## HfCoGe in Pnma, uniaxial [010] strain of +0.5%
PBEsol results
DOS within ~0.4 eV of E$_F$: 0.704 states/eV per atom
E$_{strained}$ − E$_{unstrained}$: 0.214 meV per atom
σ (uniaxial, tension positive): 0.904 GPa